Crystal  Space group  Method  Remark  Energy of mixing from TaRh2 and TaNi2 in the Immm structure [meV/atom]
TaNiRh  C2, no. 5  vdW-DF2  doubtful: the cell and its end members may not have kept one structure  -34.61